Calculated properties

Crystal	Case	Method	Remark	Hydrogen-to-deuterium isotope effect on the backward reaction rate at 125 °C	Hydrogen-to-deuterium isotope effect on the backward reaction rate at 400 °C
oxygen vacancy close to the interface between SiO₂ and the polar faces of 4H-SiC (model 3)	1.9 Å into the amorphous SiO2 from interface 1, the Si face, (0001), of 4H-SiC against SiO2, total charge 0, reaction: Si-Si + H2 → Si-H + H-Si	r2SCAN + harmonic transition-state theory	one path at one site in one model; only H's modes are counted; no tunnelling; not checked against measurements	2.7	1.9
regular As-As bond near the Al₂O₃/As-terminated GaAs(001) interface	1.5 Å into the GaAs from interface 2, the lower As-terminated (001) face of GaAs against Al2O3, total charge +1, reaction: among the atoms of As-H-As, a step that breaks As-H, As-As and O-Al and forms As-As, As-Al and O-H	r2SCAN + harmonic transition-state theory	one path at one site in one model; a more direct path may be much lower; an end point may not be fully relaxed; more than one step, with one saddle converged; the products have a lower arrangement; only H's modes are counted; no tunnelling; not checked against measurements	4.4	2.5
regular Si-Si bond near the SiO₂/Si(001) interface (model 2)	1.9 Å into the Si from interface 1, total charge 0, reaction: Si-Si + NH3 → Si-NH2 + H-Si	r2SCAN + harmonic transition-state theory	one path at one site in one model; an end point may not be fully relaxed; more than one step, with one saddle converged; only H's modes are counted; no tunnelling; not checked against measurements	1.7	1.5
O-vacancy defect near the interface of an amorphous Al₂O₃ film on amorphous SiO₂	5.2 Å into the amorphous Al2O3 from interface 1, total charge 0, reaction: among the atoms of the O vacancy + H2, a step that breaks Al-O, Al-H, Al-H, Al-O, Al-H and Al-O and forms Al-O, Al-O, Al-O and Al-H	r2SCAN + harmonic transition-state theory	one path at one site in one model; a more direct path may be much lower; more than one step, with one saddle converged; the products have a lower arrangement; the end differs between HSE06 and r2SCAN; only H's modes are counted, with one too many at the saddle; no tunnelling; not checked against measurements	0.9	1.0